Calculated properties

According to r2SCAN meta-GGA, an O atom (bonded to 3 Ga; 3.05 Å from the defect) at an O vacancy (charge 0; the missing O was bonded to 1 In and 2 Ga; nearest metals Ga at 1.3 Å, Ga at 1.4 Å, In at 2.6 Å, Ga at 3.3 Å and In at 3.7 Å) in indium gallium oxide (amorphous, 1 In per 5 Ga) (remark: such values missed their lab check; a learned potential made the glass) has a ¹⁷O C_Q of 5.67 MHz and an EFG asymmetry parameter η of 0.18.

At the CCSD(T)//ωB97X-D3(BJ) level, the reaction of B(CH3)3 with N2H4 to form B(CH3)2(NHNH2) and CH4 in the gas phase shows a reaction enthalpy ΔHr (298 K) of -139.2 kJ mol⁻¹.

According to rev-vdW-DF2, the band of the bend of OH bonded to two Zn (one mode per cell) at the reacting site after the step O-H* + WF6 → O-WF5* + HF on a-InGaZnO4 terminated by OH at an areal density of 6.9 nm⁻² (1.2 nm² surface cell) (remark: such values missed their lab check in r2SCAN+rVV10; one small patch, and a learned potential made the glass; the product may have lower forms) has a band position (harmonic approximation) of 890 cm-1.

According to HSE06 hybrid DFT, Ta on Al's site in wurtzite AlN [P63mc] (charge -1, spin 3/2, about Cs symmetry, nucleus: Al with 4 N at 1.85 to 1.92 Å, 2.93 Å from the atom with the most spin, mean of 2 alike) (remark: sensitive to the k-mesh; the sign means little, as η is near 1) has a quadrupole coupling constant CQ(²⁷Al) of 2.04 MHz and an EFG asymmetry parameter η of 1.

According to rev-vdW-DF2, the reaction Ru(dmbd)(CO)3* → Ru(dmbd)(CO)2* + CO* on Al-terminated RuAl(100) precovered with 22.3 Ru per nm² (1.61 nm² cell, dmbd: 2,3-dimethylbutadiene) (remark: the search may have missed a lower arrangement of the layer) has a ruthenium-carbon distance in the activated complex (bond being broken) of 2.44 Å, an imaginary frequency of the transition state (magnitude, rigid slab) of 139 cm-1, a net Bader charge of the adsorbate at the transition state of -0.94 e and a ΔE_ZPE‡ for the forward reaction of -0.03 eV.

According to r2SCAN on HSE06 geometries, Li on Ga's site next to Ti on Ga's site in beta-Ga2O3 [C2/m] (charge 0, spin 1/2, on the Ga site with 4 O at a mean 1.84 Å and the Ga site with 6 O at a mean 2.00 Å, about C1 symmetry, nucleus: Ga with 4 O at 1.82 to 1.86 Å, 3.3 Å from the atom with the most spin) has a ⁶⁹Ga quadrupole coupling constant of 16.3 MHz and a ∫(ρ↑ − ρ↓) dV over the atom's Voronoi cell of -0.002 electrons.

According to LAK on r2SCAN geometries, bulk BAs (F-43m) in which O substitutes for 3.12% of the As (N_O = 1.1×10²¹ cm⁻³) (periodic impurities in the neutral charge state, lattice vectors from r2SCAN before doping, defect point group C2v, SOC off) (remark: not checked against measurements; another form is close in energy, and other methods may prefer it) has a computed mean energy of the second-lowest majority-spin in-gap impurity band relative to the VBM of 0.84 eV, a computed onset of the second-lowest majority-spin impurity band in the band gap above the VBM of 0.67 eV, a computed E_max of the second-lowest majority-spin gap-state band above the VB edge of 1.03 eV, an occupancy of the second-lowest majority-spin band of impurity states in the forbidden gap of 0.0 %, a share on O of the second-lowest majority-spin impurity band in the gap of 4 % and a projected weight on the oxygen dopant's neighbours of the second-lowest majority-spin impurity band in the band gap of 52 %.

At the DD-PBE0 on HSE06 geometries level, a complex of sulfur substituting for oxygen and boron substituting for silicon in quartz (SiO2) [No. 154] (q = 0, S = 1/2, approximately C1 symmetry) shows a N↑ − N↓ summed over all B atoms of 0.00 electrons, a N↑ − N↓ summed over all O atoms of 0.11 electrons, a N↑ − N↓ summed over all S atoms of 0.89 electrons and a N↑ − N↓ summed over all Si atoms of 0.01 electrons.

According to r2SCAN meta-GGA, a Zn atom (with a share of the trapped electrons; neighbours O at 1.99, 2.00 and 2.17 Å; nearest metal Ga at 2.44 Å; 1.78 Å from the defect) at an O vacancy holding one H (charge -1; as H on metal; the missing O was bonded to 1 Ga and 3 Zn; nearest metals Ga at 1.6 Å, Zn at 1.8 Å, Zn at 2.1 Å, Zn at 2.7 Å and Ga at 3.2 Å) in gallium zinc oxide (amorphous, 1 Ga per 5 Zn) (remark: a learned potential made the glass; metals trap two of the electrons, and in HSE06 such forms are almost never as stable as charge +1) has an excess s-electron population in the atomic sphere over that of the same atom in the absence of the defect of 0.08.

According to r2SCAN meta-GGA, an In atom (with a share of the trapped electrons; neighbours O at 2.17, 2.20 and 2.29 Å; nearest metal In at 2.92 Å; 4.08 Å from the defect) at an O vacancy holding one H (charge -1; as H on metal; the missing O was bonded to 2 In and 2 Ga; nearest metals Ga at 1.8 Å, In at 2.4 Å, Ga at 2.5 Å, In at 3.1 Å and In at 3.3 Å) in amorphous In-Ga-Zn-O (In:Ga:Zn = 2:3:1) (remark: a learned potential made the glass; it may ionize in a larger cell; metals trap two of the electrons, and in HSE06 such forms are almost never as stable as charge +1) has an excess s-electron population in the atomic sphere over that of the same atom in the absence of the defect of 0.29.

According to rev-vdW-DF2, SiH2Cl adsorbed on Si-terminated CoSi2(111) precovered with 2.7 Me-amd per nm² (1.49 nm² cell, Me-amd: N,N'-dimethylacetamidinate) (remark: this method missed its lab check on clean surfaces; the layer has a lower arrangement that the search missed; the clean surface's cell may differ in width) has a ΔE_ads relative to the clean surface (positive = weaker adsorption) of -0.45 eV.

According to HSE06 on r2SCAN+rVV10 geometries, B-Gd codoped zincblende AlN with 8.33% and 8.33% of the cations replaced, respectively (stress-free, Al40B4Gd4N48 SQS supercell, one configuration) (remark: not checked against measurements) has an energy relative to the wurtzite phase of 55.2 meV per formula unit.

According to PW6B95-D3(BJ)//ωB97X-D3(BJ), the gas-phase protolysis RuOClF3 + HCl → RuOCl2F2 + HF (remark: the same calculation in ωB97M-V missed its lab check on transition metals' reaction enthalpies) has a reaction enthalpy ΔHr (298 K) of -43.7 kJ mol⁻¹.

According to r2SCAN meta-GGA, Al on Ga's site next to a vacancy of Ga in wurtzite GaN [P63mc] (net spin 2 μB at charge +1 and 3 μB at charge 0, in a metastable form at charge +1) (remark: may be a broken-symmetry spin state; the spin is unsure; such barriers missed their lab check, and real ones can be far lower) has a classical thermal barrier for hole capture from the 1D configuration-coordinate model, starting charge state 0 of 0.06 eV and a Marcus activation energy for hole capture by the defect in charge state 0 of 0.06 eV.

At the optB88-vdW on rev-vdW-DF2 geometries level, an ordered monolayer of the phosphonic acid C6H2F5O3P (R-PO(OH)2 → RPO3H* + ½ H2, R = pentafluorophenyl) on bare Pt(111) (remark: not checked against measurements; a small difference, which magnifies errors; at one density or more, includes a rearrangement of the surface) shows a differential reaction energy per molecule from 3.00 to 3.75 molecules/nm² (negative = favorable) of -2.6 eV and a differential reaction energy per molecule from 3.75 to 4.28 molecules/nm² (negative = favorable) of -0.7 eV.

According to TASK on r2SCAN geometries, the F-43m GaAs host with boron incorporated at 1.56% of the gallium lattice positions (3.4×10²⁰ cm⁻³) (neutral dopants arranged periodically, fixed undoped r2SCAN cell, without spin-orbit interaction) (remark: not checked against measurements) has a L-valley energy relative to the conduction band minimum in the undoped host of 0.338 eV and a Δ(EL − Ec) of the L conduction valley on doping of 0.033 eV.

According to TASK on r2SCAN geometries, wurtzite CdS (P63mc) with an Cl-for-S substitution level of 1.39%, 2.8×10²⁰ per cm³ (periodically repeated neutral impurity, at the pure host's r2SCAN+rVV10 lattice constants, SOC not included) (remark: not checked against measurements) has a shift of the valence band maximum on doping, referenced to the host atomic cores of -0.019 eV, a remaining spectral weight at the top of the valence band of 98 %, a VBM weight on Cl of 0.1 %, a CBM shift upon doping, with host-core alignment of -0.051 eV, a retained spectral weight at the conduction band minimum (CBM) of 99 % and a Cl contribution to the conduction band minimum of 0.5 %.

At the r2SCAN+rVV10 level, SiH3(NMe2) adsorbed on hydroxylated monoclinic ZrO2(-111), with 2.3 terminal OH, 2.3 bridging OH and 2.3 H2O per nm² (intact molecule, surface coverage 0.75 nm^-2) (remark: not checked against measurements) shows an adsorption energy, negative when adsorption is favourable of -1.03 eV.

According to rev-vdW-DF2, (CH3)2NNH2 adsorbed on Rh(111) precovered with 2.5 Me-amd per nm² (1.57 nm² cell, Me-amd: N,N'-dimethylacetamidinate) has a nearest surface Rh distance from adsorbate N of 2.13 Å, an intra-adsorbate C–N bond length of 1.47 Å and a d_N–N of the adsorbed species of 1.47 Å.

According to DFT (PBEsol), the band of the twist of CH2 bonded to two C (mixed with the twist of CH2 bonded to C and Si; one mode per cell) at the reacting site after the step N-H* + Si(nPr)(OMe)3 → N-Si(nPr)(OMe)2* + MeOH on β-Si3N4(0001) with surface densities of 6.0 nm⁻² for NH2 and 6.0 nm⁻² for NH (1.5 nm² surface cell) (remark: such values missed their lab check in r2SCAN+rVV10; the product may have lower forms) has a band position (harmonic approximation) of 1271 cm-1.

According to ωB97M-V//r2SCAN+rVV10, the WCl5 + bare wurtzite ZnO(10-10) system (intact molecule, surface coverage 0.75 nm^-2) (remark: not checked against measurements; a bond of the surface opens) has an adsorption energy, negative when adsorption is favourable of -4.00 eV.

At the r2SCAN meta-GGA level, an Mg atom dissolved interstitially in amorphous La2Si2O7 (averaged over cells with only the lowest-energy site of each counted) (remark: not checked against measurements; a learned potential made the glass; a charge between them is left out, as it didn't stay on the guest) shows a trap level Et − Ev (2+/0) of 3.90 eV.

At the PBE0-D3(BJ)/SMD//B3LYP-D4 level, the aqueous cleavage of the Ge-O bond of Ge(GeH3)3-OH (a cluster model of germanium) by F⁻ (3 extra explicit H2O, [etchant] = 1 M, associative pathway) (remark: this method missed its lab check) shows a G(product complex) − G(separated reactants) at 25 °C of 80.2 kJ mol⁻¹.

At the harmonic transition-state theory on rev-vdW-DF2 level, the reaction CoH(tmeda)Cl* → Co(tmeda)Cl* + H* on Co(0001) (tmeda: tetramethylethylenediamine) (remark: this method missed its lab check on barriers; a pose with a barely broken bond is lower; only an estimate, as no saddle converged) shows a log₁₀(k_−1/s⁻¹), reverse step, per site with θ = 1 for each reacting adsorbate, T = 300 °C of 10.4.